cobalt molybdenum arsenide CoMoAs2 [P63/mmc, No. 194] by optPBE-vdW → cell volume per atom 15.4 Å^3/atom
Al2 Mg2 Si1 [P2/m, No. 10] by DFT (PBEsol) → cell volume per atom 17.8 Å^3/atom
strontium magnesium germanide SrMg2Ge2 [I4/mmm, No. 139] by DFT (r2SCAN) → cell volume per atom 23.3 Å^3/atom
Se1 Te2 Ti3 [R32, No. 155] by DFT (PBEsol) → cell volume per atom 19.2 Å^3/atom
Mo3MnSn2C2 [P3m1] by DFT (PBEsol) → cell volume per atom 13.8 Å^3/atom
Mg2 S1 Se3 Zn2 [Fmm2, No. 42], superlattice with 1/1 periodicity by DFT (PBEsol) → cell volume per atom 23.3 Å^3/atom
intermetallic CrRu3Zn2 [P4/mmm, No. 123] by MACE-MPA-0 (machine-learned potential) → cell volume per atom 13.5 Å^3/atom
Co3 Ge2 Pt1 Si2 Zr2 [Pmm2, No. 25], superlattice with 1/1 periodicity by DFT (r2SCAN) → cell volume per atom 14.4 Å^3/atom
NbS2H [R3m] by rVV10 → cell volume per atom 15.5 Å^3/atom
Au4TiCu [C2/m], 2 + 2 superlattice by DFT (PBEsol) → cell volume per atom 15.8 Å^3/atom
intermetallic CrIr [Pmma, No. 51] by SevenNet-0 (machine-learned potential) → cell volume per atom 13.3 Å^3/atom
intermetallic W3Sn [Pm-3n, No. 223] by optPBE-vdW → cell volume per atom 17.1 Å^3/atom
Bi1 Cs2 Sb1 Te4 [Pm, No. 6], superlattice with 2/2 periodicity by PET-OMat-S (machine-learned potential) → cell volume per atom 41.5 Å^3/atom
sodium titanium aluminum telluride Na2TiAlTe4 [P-3m1, No. 164], superlattice with 2/2 periodicity by MACE-MPA-0 (machine-learned potential) → cell volume per atom 27.2 Å^3/atom
intermetallic Au2In3 [P-3m1, No. 164] by DFT (PBEsol) → cell volume per atom 22.6 Å^3/atom
intermetallic Zr2V3W [R-3m, No. 166] by PET-OMat-S (machine-learned potential) → cell volume per atom 17.1 Å^3/atom
K2Na2PoTe [P4mm], 1 + 1 superlattice by hybrid DFT (HSE06) → cell volume per atom 36.4 Å^3/atom
intermetallic CrFeCoRu [I-4m2, No. 119], superlattice with 1/1 periodicity by DFT (PBEsol) (remark: doubtful) → cell volume per atom 11.3 Å^3/atom
Zn2Cd2SSeTe2 [C2], 1 + 1 superlattice by Stillinger-Weber (force field) → cell volume per atom 27.2 Å^3/atom
Bi2 Cl2 O4 Pb1 Sn1 [Amm2, No. 38] by MACE-MPA-0 (machine-learned potential) → cell volume per atom 20.0 Å^3/atom
As4 Ba2 Cr1 Ni2 W1 [C222, No. 21], superlattice with 1/1 periodicity by DFT (PBEsol) → cell volume per atom 20.5 Å^3/atom
intermetallic Hf4In [Immm, No. 71] by DFT (PBEsol) → cell volume per atom 21.5 Å^3/atom
intermetallic LaMnGa [P4/nmm, No. 129] by DFT (PBEsol) → cell volume per atom 21.1 Å^3/atom
sodium silver cadmium sulfide NaAgCdS2 [P3m1, No. 156] by hybrid DFT (HSE06) → cell volume per atom 22.1 Å^3/atom